Calculated properties

Q: What does HSE06 with spin–orbit coupling give for electrons in Pt9Cu3B5 (P-62m)?
A: The highest power factor normalised by the relaxation time at 300 K is 3.3 ×10¹⁰ W/(m K² s), the highest power factor normalised by the relaxation time at 600 K is 7.9 ×10¹⁰ W/(m K² s) and the highest power factor normalised by the relaxation time at 900 K is 11 ×10¹⁰ W/(m K² s).

Task: estimate the r2SCAN with spin–orbit coupling result for mobile holes (h⁺) in MgSb₂Te₄ (R-3m, #166) (remark: The undoped crystal's own electrons and holes change the coefficient by 10 μV/K or more up to 10¹⁸ per cm³ at 600 K and up to 10¹⁹ at 900 K, and the second set's often at heavier doping and lower temperature too. Those values, of which some even have their sign reversed, hang on the gap, and on giving electrons and holes the same relaxation time. r2SCAN usually makes a gap too narrow. HSE06 gives these bands a gap of 0.48 eV).
Answer: maximum S²σ/τ at 300 K for abs(S) ≥ 100 μV/K 2.3 ×10¹⁰ W/(m K² s)